Computed values

formula, space group, case, method, result
monoclinic Zn2Si2P3Sb, C2, on the lattice of Zn2Si2P3As, HSE06, average distance from each atom to its closest neighbor 2.283 Å; mean distance d_avg of the 4 nearest atoms from the Sb site 2.511 Å
Nb4ZnC2As, P-6m2, "+1.5% biaxial strain in the (0001) plane, other dimensions held", r²SCAN, average distance from each atom to its closest neighbor 2.354 Å; distance from niobium to the closest atom in its first coordination shell 2.196 Å; largest Nb–ligand distance in the first coordination shell 2.257 Å
cubic CaZn7O12, Im-3, "+3% biaxial strain in the (001) plane, other dimensions held", r²SCAN, average distance from each atom to its closest neighbor 1.974 Å; distance from zinc to the closest atom in its first coordination shell 1.910 Å; largest Zn–ligand distance in the first coordination shell 2.063 Å
monoclinic Cs2BaGe2Te4, C2/m, on the lattice of Cs2BaSn2Te4, HSE06, average distance from each atom to its closest neighbor 3.085 Å; mean distance d_avg of the 5 nearest atoms from the Ge site 3.075 Å
trigonal RaBi2O6, P-31m, on the lattice of RaSb2O6, HSE06, average distance from each atom to its closest neighbor 2.131 Å; mean distance d_avg of the 6 nearest atoms from the Bi site 2.061 Å
trigonal Zr2Nb2CN, P3m1, on the lattice of Ta2Nb2CN, r²SCAN, average distance from each atom to its closest neighbor 2.173 Å; mean distance d_avg of the 3 nearest atoms from the Zr site 2.233 Å
rhombohedral MnTiCl6, R-3, +1.12% shear strain between [11-20] and [0001], HSE06, average distance from each atom to its closest neighbor 2.364 Å; distance from titanium to the closest atom in its first coordination shell 2.338 Å; largest Ti–ligand distance in the first coordination shell 2.341 Å
cubic YGa3, Pm-3m, on the lattice of YPt3, r²SCAN, average distance from each atom to its closest neighbor 2.898 Å; mean distance d_avg of the 12 nearest atoms from the Ga site 2.898 Å